Calculated properties

Task: estimate the vdW-DF2 result for the (110) YSc$_{2}$Cu surface (No. 63) (4.2 Å thick layer).
Answer: workfunction 2.2 eV

Task: estimate the SOGGA result for a (111)-oriented slab of Y$_{2}$FeGa$_{6}$ (thickness ≈ 15 Å, indices referred to the ordered cell) (remark: doubtful).
Answer: workfunction 4.2 eV

Q: What does MACE-MPA-0 (machine-learned potential) give for TiV$_{3}$ZnAlC$_{2}$ (No. 8)?
A: The VRH shear modulus G is 91.69 GPa, the isotropic Young's modulus in the Voigt–Reuss–Hill (VRH) scheme is 233.5 GPa, the highest zone-center phonon frequency of the computed cell is 619.2 cm^-1, the formation energy referenced to the P$\bar{6}$m2 phases of V$_{4}$ZnAlC$_{2}$ and Ti$_{4}$ZnAlC$_{2}$ is 1.821 meV/atom, the ν$_{H}$ is 0.273 and the polycrystalline longitudinal sound velocity is 7.494 km s⁻¹.

Q: What does SevenNet-0 (machine-learned potential) give for the (11$\bar{2}$0) CuPt-ordered GaP$_{0.5}$As$_{0.5}$ surface (No. 160) (5.9 Å thick layer)?
A: The surface formation energy is 0.6 J m-2.

Q: What does DFT (PBEsol) give for a Pt$_{\mathrm{Ni}}$ center (site 2 of 2) in alpha-NiMoO$_{4}$ (on 1 of 4 sublattice sites)?
A: The substitutional energy is 2.5 eV.

Task: estimate the HSE06 hybrid DFT result for an As$_{\mathrm{Te}}$ center (site 1 of 5) in Mg$_{2}$Cd$_{4}$SeTe$_{5}$ (No. 156) (on 1 of 15 sublattice sites) (remark: doubtful).
Answer: total spin magnetic moment of the cell 0.000 μB and largest local magnetic moment (spin contribution) 0.035 μB

Q: What does DFT (PBEsol) give for CaCu$_{4}$Al$_{8}$ (No. 139)?
A: The ΔH$_{f}$ is -0.3 eV/atom.

Task: estimate the HSE12 result for the (110) surface of Mn2FeGa (Fm-3m) (4.1 Å film) (remark: doubtful).
Answer: workfunction 4.5 eV

Task: estimate the optB86b-vdW result for BaIrPtS4O2 (C2).
Answer: calculated E$_{g}$ 0.0 eV

Q: What does DFT (PBEsol) give for La8IrPt5 (I-4)?
A: The ΔH$_{f}$ is -0.9 eV/atom.

Q: What does r2SCAN meta-GGA give for a Mg$_{\mathrm{Ti}}$ center in TiW$_{7}$ (No. 229) (on 1 of 4 sublattice sites)?
A: The density of electronic states g(E) within roughly 0.4 eV on either side of the Fermi level is 0.550 states/eV per atom.

Q: What does LDA+SOC give for the (100) Np$_{2}$Ni$_{2}$In surface (No. 127) (10.5 Å thick layer) (remark: not the ground state; doubtful)?
A: The workfunction is 3.5 eV.

Task: estimate the DFT (PBEsol) result for a Bi$_{\mathrm{In}}$ center in antiperovskite La$_{3}$InO (on 1 of 8 sublattice sites) (remark: doubtful).
Answer: substitutional energy -0.6 eV

Q: What does HSE06 hybrid DFT give for the (100) surface of V2MoB4 (Immm) (7.5 Å film)?
A: The workfunction is 4.7 eV.

Task: estimate the r2SCAN meta-GGA result for BaPtAl6 (P4/mmm).
Answer: lattice parameter along the a axis 4.402 Å and unit-cell parameter c 8.516 Å

Q: What does HISS give for a Ni$_{\mathrm{i}}$ (q = 0) center in Y$_{2}$Ni$_{2}$Te (No. 187) (periodic cell with 35 atoms)?
A: The density of electronic states g(E) within roughly 0.4 eV on either side of the Fermi level is 0.564 states/eV per atom.